Within DFT (PBE), GePb5 (space group P3m1) is found to have a D(E) averaged from about 0.2 eV below to about 0.2 eV above EF of 0.242 states/eV per atom. Within DFT (PBEsol), Fe2Co4TlGa (space group R-3m) is found to have a net spin moment of 1.28 μ_B/atom.